DFT results

Task: estimate the ωB97M-V//r2SCAN+rVV10 result for HF on the Si(100)-(2×1):H surface, one H on every dimer atom (molecular adsorption, coverage 0.85 nm⁻²) (remark: not checked against measurements).
Answer: adsorption energy (negative if bound) -0.21 eV

Q: What does r2SCAN+rVV10 give for a gain peak (mostly the antisymmetric Si-O stretch of O bonded to two Si) in the infrared difference spectrum (after less before, reacting groups only, field normal to the surface, 20 cm-1 line width) of the step O-H* + SiMe3Cl → O-SiMe3* + HCl on amorphous SiO2 with 4.1 OH per nm² (1.5 nm² cell) (remark: such values missed their lab check in r2SCAN+rVV10; one small patch, and a learned potential made the glass; the product may have lower forms)?
A: The harmonic wavenumber is 1129 cm-1.